DFT results

At the derived from AMSET without the carriers' screening of phonons (r2SCAN's bands fitted to HSE06's, with spin-orbit coupling), and from the phonons' Boltzmann equation (r2SCAN+rVV10) level, InSe [P63mc] (temperature: 600, bands: hse06, carriers: electrons, doping: 19) shows an n-type zT_max at 600 K with κ_lat extrapolated from 300 K of 0.087.

At the derived from AMSET without the carriers' screening of phonons (r2SCAN's bands fitted to HSE06's, with spin-orbit coupling), and from the phonons' Boltzmann equation (r2SCAN+rVV10) level, PbSnTe2 [R-3m] shows an n-type zT_max at 600 K with κ_lat extrapolated from 300 K of 0.556.